r²SCAN predicts that intermetallic Ru$_5$Co$_3$ (space group #229) has a calculated E$_{gap}$ of 0.00 eV.

r²SCAN predicts that Ga$_5$N$_2$PBi$_2$ (space group #160) has a calculated E$_{gap}$ of 0.00 eV.